DFT results

bond-breaking step MoO₂I₂* → MoO₂I* + iodine adatom on molybdenum (110) with a preadsorbed CO density of 10.7 nm⁻², periodic surface cell of 1.12 square nanometres | optB88-vdW//rev-vdW-DF2 (remark: the same calculation in rev-vdW-DF2 missed its lab check on clean surfaces' barriers; the layer rearranges into a higher form than its reference, and a lower one may exist; the barrier may be too high, as the path starts above the reactants' lowest state; the saddle has no imaginary mode on a rigid slab) | activation barrier from the adsorbed reactant 1.24 eV
the reaction H2O* → OH* + H* on Ru(0001) precovered with 6.9 CH3 per nm², 1.02 nm² cell | optB88-vdW//rev-vdW-DF2 (remark: the same calculation in rev-vdW-DF2 missed its lab check on clean surfaces' barriers) | activation barrier from the adsorbed reactant 0.59 eV | reverse activation barrier from the separately adsorbed products 0.87 eV | energy of the transition state less that on the clean surface, both relative to the gas -0.06 eV
reaction Ir(EtCp)(cod)* → Ir(cyclo[CCH2CH2CHCHCH2CH2CH])(EtCp)* + H* on Ir(211) precovered with 7.7 NH per nm², 1.82 nm² cell, cod: 1,5-cyclooctadiene | rev-vdW-DF2 (remark: this method missed its lab check on clean surfaces' barriers; an adsorbed state may be short-lived) | activation barrier from the adsorbed reactant 0.99 eV
reaction RhCp(CO)2* → RhCp(CO)* + CO* on Rh(100) | optB88-vdW//rev-vdW-DF2 (remark: the same calculation in rev-vdW-DF2 missed its lab check; an adsorbate's ring lies on the surface, and has nearly left its metal) | activation barrier from the adsorbed reactant 0.14 eV
adsorbed SiH₃N(CH₃)₂ → adsorbed SiH₂N(CH₃)₂ + adsorbed H on Ni/Si-terminated NiSi(111) bearing 1.9 acac ligands per nm², 1.54 nm² cell, acac: acetylacetonate | RPBE//rev-vdW-DF2 (remark: an adsorbed state may be short-lived; the saddle has no imaginary mode on a rigid slab; the reactant is unbound in this method, so this means little) | activation barrier from the adsorbed reactant 0.52 eV
reaction Ru(cyclo[C(CH2CH2)CHCHCHCH])(EtCp)* → Ru(EtCp)* + cyclo[C(CH2CH2)CHCHCHCH]* on Al/Ru-terminated RuAl(110) | optB88-vdW//rev-vdW-DF2 (remark: the same calculation in rev-vdW-DF2 missed its lab check; an adsorbate's ring lies on the surface, and has nearly left its metal) | activation barrier from the adsorbed reactant 0.56 eV
reaction AlH(N(CH3)2)2* → AlH(N(CH3)2)* + N(CH3)2* on Al-terminated Ni2Al3(10-11) | optB88-vdW//rev-vdW-DF2 (remark: the same calculation in rev-vdW-DF2 missed its lab check) | activation barrier from the adsorbed reactant 0.78 eV | energy of the transition state relative to the gas-phase reactant -2.53 eV